Q: What does HSE06 + SOC give for In0.0625Al0.6875Ga0.25N/AlN, (0001) orientation, at the in-plane lattice constant of AlN (remark: this method failed a lab check: barrier for holes)?
A: The valence band discontinuity ΔE_v (positive if higher in the first layer) is 0.477 eV.